{"compound": "gas-phase oxidative addition Ru(C2H5)Cp(CO) + PH3 → RuH(C2H5)(PH2)Cp(CO)", "method": "ωB97X-D3(BJ)", "separation in the product of the phosphorus and hydrogen atoms whose bond was cleaved [Å]": 2.19, "BO_Mayer(P–H) of the broken bond in the product": 0.12, "new Ru–P bond length in the product [Å]": 2.39, "Mayer bond order of the product's new ruthenium–phosphorus bond": 0.90, "new Ru–H bond length in the product [Å]": 1.57, "Mayer bond order of the product's new ruthenium–hydrogen bond": 0.72}